Computed values

Task: estimate the PBEsol on HSE06 geometries result for ruthenium incorporated on the aluminum sublattice (Ru_Al) in AlN (aluminium nitride) (charge +2, spin 1/2, about Cs symmetry, nucleus: Al with 4 N at 1.86 to 1.96 Å, 3.18 Å from the atom with the most spin, mean of 2 alike) (remark: the isotropic part lacks core polarization).
Answer: isotropic ²⁷Al HFCC 16.3 MHz and ²⁷Al anisotropic hyperfine constant b (A∥ = a + 2b) 2.41 MHz